GGA-PBEsol predicts that Zr2CrHf2Mn (Cmcm) (on the lattice of Zr2CrTi2Mn) has a mean distance to the closest neighbouring atom of 2.575 Å and a Hf-site bond length averaged over the 12 nearest neighbours of 2.810 Å.
HSE06+D3 predicts that ordered Sb<sub>2</sub>S<sub>1.5</sub>SeTe<sub>0.5</sub> (P3m1, #156) (uniaxial ε_[1-100] = +1.5%, ε<sub>⊥</sub> = 0) has a mean distance to the closest neighbouring atom of 2.764 Å, a smallest first-neighbour distance of sulfur of 2.631 Å and a maximum first-shell S–neighbour separation r<sub>max</sub> of 2.927 Å.